- amorphous Si2N2O with 1.7 NH2, 3.4 OH and 3.4 NH per nm², reaction O-H* + MoCl5 → O-MoCl4* + HCl at a full inhibitor layer of (dimethylamino)trimethylsilane (bound by SiMe3(NMe2) + H* → SiC3H9* + C2H7N; 2.5 per nm²), 1.18 nm² cell, gas at 10 Pa: transition-state theory on optB88-vdW//r2SCAN+rVV10 (remark: not checked against measurements; its edge-sharing tetrahedra may be unusually reactive; one patch of a glass that a learned potential made; the slab has a lower form; with estimated vibrations) log10 of the net rate per site in s⁻¹ at 250 °C, ignoring competing reactions -18.1, log10 of the net rate per site in s⁻¹ at 400 °C, ignoring competing reactions -14.2, log10 of the net rate per site in s⁻¹ at 550 °C, ignoring competing reactions -11.6
- Cl⁺ fragment ion production via e⁻ + S2Cl2 → SSCl + Cl⁺ + 2e⁻ in the gas phase, parent molecule: disulfur dichloride: B2GP-PLYP-D3(BJ)//ωB97X-D3(BJ) (remark: not checked against measurements) Eth (thermochemical, 0 K) 14.94 eV
- Si(001)-(2×1) with spectator H adatoms and a single Ga atom in the closest equivalent top-layer site without a direct bond to the reaction site, reaction Si2H6(g) → SiH3* + SiH3* (dissociative adsorption) at the two atoms of one dimer (bare Si and bare Si), bare Ga (no H), cell area 2.36 nm²: transition-state theory on r2SCAN+rVV10 (remark: this method missed its lab check on barriers) log10 of the surface reaction rate constant in s⁻¹, starting from the adsorbed state, at 800 °C 9.6, log10 of the surface reaction rate constant in s⁻¹, starting from the adsorbed state, at 1000 °C 10.0
- amorphous In-Ga-Zn-O (In:Ga:Zn = 2:2:1), In atom (bonded to 6 O; 3.20 Å from the defect) at interstitial H (charge -1; as H on metal; nearest metals Zn at 1.9 Å, In at 1.9 Å, In at 2.1 Å, In at 3.2 Å and In at 3.3 Å): HSE06 on r2SCAN geometries (remark: such values missed their lab check, which had only other elements; a learned potential made the glass; usually not the lowest form at this charge) ¹¹⁵In NMR quadrupolar coupling parameter C_Q -123 MHz
- bare W(110), reaction Hf(NMe2)4 → C8H23HfN4* + H* (by C-H scission; Hf(NMe2)4 = tetrakis(dimethylamido)hafnium) at a full inhibitor layer of hexanethiol (bound by HexSH → C6H13S* + ½ H2; 6.1 per nm²), less one molecule per cell,, 1.48 nm² cell: optB88-vdW//r2SCAN+rVV10 (remark: not checked against measurements; from a constrained structure, not a true saddle; the inhibitors move aside, over an unknown barrier; the reference layer relaxed to a lower form) transition-state level, with the zero of energy at the separated reactants 5.31 eV, activation barrier relative to the adsorbed state 6.34 eV, ΔETS = ETS(with inhibitor) − ETS(without inhibitor), best site on each surface 8.24 eV
- InGaZnO4 (IGZO) (No. 10), Ga-site Sb, no cation disorder, net spin moment per supercell 1 μB in charge state +1 and 0 μB in charge state 0: DD-r2SCAN (remark: one charge is never the lowest (negative U); such values missed their lab check) Franck–Condon shift dFC in charge state +1, from the geometry of charge state 0 1.22 eV, electron–phonon coupling strength (Huang–Rhys factor) in charge state +1, from the geometry of charge state 0 39, effective phonon frequency ħΩ for charge state +1 in the +1/0 configuration coordinate diagram 27 meV, Franck–Condon shift dFC in charge state 0, from the geometry of charge state +1 1.01 eV, electron–phonon coupling strength (Huang–Rhys factor) in charge state 0, from the geometry of charge state +1 32, effective phonon frequency ħΩ for charge state 0 in the +1/0 configuration coordinate diagram 27 meV
- amorphous In-Ga-Zn oxide (In:Ga:Zn = 1:3:2), O atom (bonded to 1 In, 1 Ga and 2 Zn at 1.86 to 2.27 Å), defect-free, quenched sample 4: LAK on r2SCAN geometries (remark: such values missed their lab check; a learned potential made the glass) C_Q(¹⁷O) -2.50 MHz
- formation of MoF4 and SiH3F from MoF5 and SiH3 via gas-phase abstraction: PBE0-D3(BJ)//ωB97X-D3(BJ) (remark: the same calculation in ωB97M-V missed its lab check on transition metals' reaction enthalpies) ΔrH(298 K) -222.8 kJ mol⁻¹
- C-type yttrium oxide, O self-interstitial, charge +1, spin 1/2, about C1 symmetry, nucleus: O with 1 O at 1.32 Å and 3 Y at 2.31 to 2.60 Å, 1.32 Å from the atom with the most spin: r2SCAN on HSE06 geometries spin-up minus spin-down electron count in the atom's Voronoi cell 0.354 electrons
- SnF4(001), reaction Sn* + 4 F* + Sn(acac)2(g) → Sn vacancy + SnF3(acac)(g) + SnF(acac)(g) at a top Sn atom (originally bonded to 6 F), surface area of 1.65 nm² per cell: r2SCAN+rVV10 (remark: this method missed its lab check on which materials etch) overall energy of reaction per atom etched 3.82 eV
- phosphorus–selenium neutral-atom pair in isolation, different orbitals for different spins, lowest state found: scalar-relativistic r2SCAN 2M_S at R = 0.5 Å 3, 2M_S at R = 0.6 Å 3, 2M_S at R = 0.7 Å 1, 2M_S at R = 0.8 Å 1, 2M_S at R = 0.9 Å 1, 2M_S at R = 1 Å 1
- amorphous SiO2 with 4.1 OH per nm², carrying the product of O-H* + Mo(PhEt)2 → O-Mo(PhEt)(PhEt·H)*, reaction Mo(PhEt)(PhEt·H)* + H2 → Mo(PhEt·H)(H2)* + PhEt (with the co-reactant's H-H bond parted), 1.45 nm² supercell, gas pressure 10 Pa: transition-state theory on optB88-vdW//r2SCAN+rVV10 (remark: not checked against measurements; a lower path may exist; one patch of a glass that a learned potential made; the precursor's own reaction is doubtful; the slab has a lower form; with estimated vibrations) log10 of the rate constant from the adsorbed state in s⁻¹ at 250 °C 0.5
- diamond cubic silicon (No. 227), Zn–H defect pair (Zn_Si–H_i), total magnetization (μB): 1 for q = 0, 0 for q = -1: DD-r2SCAN mass-weighted atomic displacement between the relaxed 0 and -1 charge states 1.20 amu^½ Å, max. atomic displacement, 0/-1 0.07 angstrom
- organosilicate glass (SiCOH) with two methyl groups to three Si (modelled as Si27C18O45H54), one CO2 molecule: transition-state theory on r2SCAN+rVV10 (remark: not checked against measurements; the glass is a bond-switching model; uncertain by an order of magnitude or more; a real film may be far more permeable; in some cells one of the path's saddles is unconfirmed, so the barrier may be too low, or a lower path may be missing, or what the saddle joins is unconfirmed, or the top is approximate, as no saddle converged) base-10 logarithm of the dilute-gas permeability P in mol/(m s Pa) at 25 °C, median across 5 cells -15.4, base-10 logarithm of the dilute-gas permeability P in mol/(m s Pa) at 200 °C, median across 5 cells -15.2, base-10 logarithm of the dilute-gas permeability P in mol/(m s Pa) at 400 °C, median across 5 cells -15.1
- HfZrO4 (Pc), Fe on Hf's site, polar orthorhombic phase, Hf and Zr in alternate (001) planes, charge +2, spin 2, about C1 symmetry, nucleus: O with 1 Fe at 1.85 Å, 2 Zr at 2.19 to 2.65 Å and 1 Hf at 2.35 Å, 1.85 Å from the atom with the most spin: HSE06 (remark: a lower, rearranged state exists; the ground state is unsure) isotropic hyperfine interaction with the oxygen-17 nucleus -3.17 MHz, ¹⁷O anisotropic hfi parameter (A∥ − a)/2 5.82 MHz, ¹⁷O nuclear quadrupole coupling e²Qq/h -7.06 MHz, quadrupole asymmetry parameter 0.11, spin-up minus spin-down electron count in the atom's Voronoi cell -0.002 electrons, s-orbital spin population in the atom's PAW sphere 0.001 electrons
- Al3O3N in non-crystalline form, reaction Al-N + H2O → Al-OH + H-N of one molecule with one Al-N bond, at one 1.78 Å bond picked as typical, with the attacked Al bonded to 2 O and 2 N, and the leaving N to 4 Al at angles of 94°, 110° and 116° to the bond, at the transition state: r2SCAN+rVV10 (remark: a learned potential made the glass; other bonds change too; the attacked bond doesn't fully break; a higher saddle may lie on the way) r(Al_attacked–N_leaving) 1.86 angstrom, distance from the molecule-derived O to the attacked Al site 1.81 angstrom, distance between the O of the molecule and the transferred H 2.16 angstrom, N···H distance (leaving atom to transferred atom) 1.03 angstrom